Computed values

When TaV (space group Cmmm) is calculated with DFT-PBEsol, the electronic density of states near the Fermi level (within about 0.2 eV) is 1.626 states/eV per atom and the mean Fermi velocity ⟨v$_F$⟩ is 4.052 10⁵ m/s.

We ran WC on TaWMoP$_3$ (space group Amm2) (+2.4% uniaxial strain along [100]) and found that its electronic density of states near the Fermi level (within about 0.2 eV) is 0.434 states/eV per atom.

We ran LDA+SOC on rock-salt TaC and found that its electronic density of states near the Fermi level (within about 0.2 eV) is 0.329 states/eV per atom and its mean Fermi velocity ⟨v$_F$⟩ is 9.144 10⁵ m/s.

When NbWSe4 (space group P-6m2) (+3.6% biaxial strain in the (0001) plane) is calculated with DFT (LDA), the electronic density of states near the Fermi level (within about 0.2 eV) is 0.493 states/eV per atom.

We ran DFT-PBE on PtPd$_2$NiSi$_4$ (space group Pm) (+2% uniaxial strain along [010]) and found that its electronic density of states near the Fermi level (within about 0.2 eV) is 0.256 states/eV per atom.

When a sheet of Hf2TaS2Se4 is calculated with DFT-r2SCAN, the electronic density of states near the Fermi level (within about 0.2 eV) is 0.295 states/eV per atom.

When ZrAgZnC$_2$ (space group I$\bar{4}$m2) (-2.4% biaxial strain in the (001) plane) is calculated with DFT-PBE, the electronic density of states near the Fermi level (within about 0.2 eV) is 0.443 states/eV per atom, the energy relative to the unstrained structure is 13.72 meV/atom and the average in-plane stress (tensile positive) is -4.933 GPa.

We ran DFT-PBE on AlB2-type VB$_2$ (space group P6/mmm) and found that its electronic density of states near the Fermi level (within about 0.2 eV) is 0.411 states/eV per atom, its mean Fermi velocity ⟨v$_F$⟩ is 4.820 10⁵ m/s, its VRH shear modulus G is 240.7 GPa, its E$_{VRH}$ is 563.0 GPa, its single-crystal elastic constant C11 is 680.5 GPa and its single-crystal elastic constant C12 is 121.9 GPa. As measured, it has a Young's modulus of 510 GPa.

We ran WC on Mn$_6$InGaC$_2$ (space group P4/mmm) and found that its electronic density of states near the Fermi level (within about 0.2 eV) is 0.835 states/eV per atom, its spin polarization P close to the Fermi level is -31.40 % and its largest local spin magnetic moment μ$_{spin}$ is 2.677 Bohr magnetons.

When PdNi$_7$ (space group P2/m) (-1.5% biaxial strain in the (001) plane) is calculated with DFT (LDA), the electronic density of states near the Fermi level (within about 0.2 eV) is 1.668 states/eV per atom, the spin polarization P close to the Fermi level is -77.46 % and the largest local spin magnetic moment μ$_{spin}$ is 0.652 Bohr magnetons.

When ScSr$_2$VO$_6$ (space group P4/mmm) (at 6 GPa) is calculated with DFT-r2SCAN, the electronic density of states near the Fermi level (within about 0.2 eV) is 0.119 states/eV per atom.

When Ag$_2$Cu$_2$In$_3$Sn (space group Pmm2) is calculated with DFT-r2SCAN, the electronic density of states near the Fermi level (within about 0.2 eV) is 0.298 states/eV per atom.

When Ti$_3$CoPd$_2$Ge$_3$ (space group Amm2) (-1% uniaxial strain along [001]) is calculated with DFT-PBE, the electronic density of states near the Fermi level (within about 0.2 eV) is 0.781 states/eV per atom, the energy relative to the unstrained structure is 0.735 meV/atom and the uniaxial stress (tension positive) is -1.452 GPa.

When NbSiC$_2$ (space group R3m) is calculated with DFT-PBE, the electronic density of states near the Fermi level (within about 0.2 eV) is 0.470 states/eV per atom and the mean Fermi velocity ⟨v$_F$⟩ is 3.297 10⁵ m/s.

When Si$_5$Sn (space group R32) is calculated with DFT-PBEsol, the electronic density of states near the Fermi level (within about 0.2 eV) is 0.391 states/eV per atom.

When HfTa$_3$Si$_4$ (space group Pmm2) is calculated with DFT-PBEsol, the electronic density of states near the Fermi level (within about 0.2 eV) is 0.414 states/eV per atom.

We ran rSCAN on Sn$_3$TeSe$_5$ (space group P31m) (on the lattice of Pt3TeSe5) and found that its electronic density of states near the Fermi level (within about 0.2 eV) is 0.273 states/eV per atom.

We ran DFT-PBEsol on MgGeSi2As4 (space group I-4) and found that its electronic density of states near the Fermi level (within about 0.2 eV) is 0.242 states/eV per atom.

When MnFe$_3$Pt$_4$ (space group I4/mmm) is calculated with DFT-PBE (remark: not the ground state), the electronic density of states near the Fermi level (within about 0.2 eV) is 0.908 states/eV per atom, the spin polarization P close to the Fermi level is -37.83 % and the largest local spin magnetic moment μ$_{spin}$ is 3.441 Bohr magnetons.

When 3C-Ag (-2% uniaxial strain along [001]) is calculated with DFT-PBEsol, the electronic density of states near the Fermi level (within about 0.2 eV) is 0.262 states/eV per atom, the mean Fermi velocity ⟨v$_F$⟩ is 14.23 10⁵ m/s, the energy relative to the unstrained structure is 0.396 meV/atom and the uniaxial stress (tension positive) is -0.899 GPa.

We ran DFT-PBE on TlSe (space group P6$_3$/mmc) (started as wurtzite) and found that its electronic density of states near the Fermi level (within about 0.2 eV) is 0.526 states/eV per atom, its mean Fermi velocity ⟨v$_F$⟩ is 5.391 10⁵ m/s and its E − E(I4/mcm) is 57.60 meV/atom.

We ran DFT (LDA) on YCd$_2$ (space group P6/mmm) (+4.5% biaxial strain in the (11-20) plane) and found that its electronic density of states near the Fermi level (within about 0.2 eV) is 0.812 states/eV per atom and its mean Fermi velocity ⟨v$_F$⟩ is 4.848 10⁵ m/s.

We ran vdW-DF on HfTaC$_2$ (space group P$\bar{4}$m2) (+1% biaxial strain in the (100) plane) and found that its electronic density of states near the Fermi level (within about 0.2 eV) is 0.351 states/eV per atom, its mean Fermi velocity ⟨v$_F$⟩ is 5.674 10⁵ m/s, its energy relative to the unstrained structure is 2.936 meV/atom and its average in-plane stress (tensile positive) is 3.066 GPa.

When Ti$_2$SeS (space group Imm2) (+0.75% biaxial strain in the (100) plane) is calculated with GFN1-xTB (tight binding), the electronic density of states near the Fermi level (within about 0.2 eV) is 2.737 states/eV per atom, the mean Fermi velocity ⟨v$_F$⟩ is 0.520 10⁵ m/s, the energy relative to the unstrained structure is 1.147 meV/atom and the average in-plane stress (tensile positive) is 1.181 GPa.